Calculated properties

HSE06-D3(BJ)//r2SCAN+rVV10 gives the reaction PH3(g) → PH2* + H* (dissociative adsorption) at the two atoms of one dimer (bare Ge and bare Ge) on clean Si$_{0.5}$Ge$_{0.5}$(001)-(2×1) at the in-plane lattice constant of Si (−2.0% strain) (2.36 nm² cell) (remark: r2SCAN+rVV10 missed its lab check on barriers; one random arrangement of the alloy; the adsorbed state is at another site) a transition-state energy relative to the adsorbed state of 1.36 eV.
ωB97M-V//r2SCAN+rVV10 with a CCSD(T) cluster correction gives the reaction O-SiMe2(NMe2)* + NH2 → O-SiMe2(NMeCH2)* + NH3 (hydrogen abstraction by a radical; following O-H* + SiMe2(NMe2)2 → O-SiMe2(NMe2)* + HNMe2; the grafted Si is bonded to one O of the surface) on hydroxylated α-cristobalite SiO$_{2}$(101) with 4.9 single silanols per nm² (1.63 nm² cell) (remark: not checked against measurements; depends on whether the radical takes a hydrogen bond) a transition-state energy relative to the adsorbed state of 0.35 eV, an apparent barrier referenced to separated reactants of 0.29 eV, an activation energy of the reverse reaction starting from the adsorbed products of 1.00 eV and an overall reaction barrier, maximum energy rise from any state to a subsequent state, including product desorption of 0.35 eV.
r2SCAN+rVV10 gives the etch step (*Ge)(*Si)SiF2 + HF(g) → (*Ge)SiF3 + *SiH (HF breaking the Si-Si back bond; once the site has reacted with 1 F2; Ge in place of one of the site's Si neighbours) on F/Si(100)-(2×1) with F-Si-Si-F dimers (1.18 nm² cell) (remark: this method missed its lab check on barriers) an intrinsic activation barrier (referenced to the adsorbed reactants) of 1.38 eV, a ΔE‡ measured from the separated reactants of 1.00 eV, a reverse activation barrier of 2.30 eV and an overall barrier height (largest energy of any state relative to any preceding state) of 1.38 eV.
RPBE//r2SCAN+rVV10 gives the reaction O-H* + Hf(MeCp)2Me(OMe) → O-Hf(MeCp)2(OMe)* + CH4 (first ligand exchange) on OH-terminated α-Al$_{2}$O$_{3}$(0001) with a bridging-OH coverage of 15.3 per nm² (1.37 nm² cell) (remark: r2SCAN+rVV10 missed its lab check on barriers) a transition-state energy relative to the adsorbed state of 2.69 eV, an apparent barrier referenced to separated reactants of 3.17 eV, an activation energy of the reverse reaction starting from the adsorbed products of 2.60 eV and an overall reaction barrier, maximum energy rise from any state to a subsequent state, including product desorption of 3.17 eV.
HSE06-D3(BJ)//r2SCAN+rVV10 gives the etch step (*N)3SiF + H2O(g) → (*N)2SiF(OH) + *NH (H2O breaking the Si-N back bond) on amorphous Si$_{3}$N$_{4}$ substrate covered with NH$_{2}$ at 4.3 per nm² and NH at 4.3 per nm² (at the Si that starts bonded to F at 1.61, N at 1.74, N at 1.74 and N at 1.75 Å, whose 1.74 Å bond breaks, 1.16 nm² cell) (remark: r2SCAN+rVV10 missed its lab check on barriers; a lower path may exist; its edge-sharing tetrahedra may be unusually reactive; one patch of a glass that a learned potential made; one site of one small amorphous model; the surface is metastable, as it has a lower form) an intrinsic activation barrier (referenced to the adsorbed reactants) of 2.24 eV, a ΔE‡ measured from the separated reactants of 1.66 eV and a reverse activation barrier of 2.30 eV.